We ran r2SCAN shifted to the HSE06 gap on K2HoPuO6 (space group Fm-3m) and found that its onset of direct absorption at 10 per μm is 3.20 eV, its direct absorption at 589 nm is 0.00 per μm and its efficiency of an ideal solar cell 0.5 μm thick by direct absorption is 2.9 %. We ran r2SCAN shifted to the HSE06 gap on Rb2PtH6 (space group Fm-3m, no. 225) and found that its onset of direct absorption at 10 per μm is 5.29 eV, its direct absorption at 589 nm is 0.00 per μm and its efficiency of an ideal solar cell 0.5 μm thick by direct absorption is 0.0 %. We ran r2SCAN shifted to the HSE06 gap on Rb3BiO3 (space group P2_13, no. 198) and found that its onset of direct absorption at 10 per μm is 4.37 eV, its direct absorption at 589 nm is 0.00 per μm and its efficiency of an ideal solar cell 0.5 μm thick by direct absorption is 0.0 %.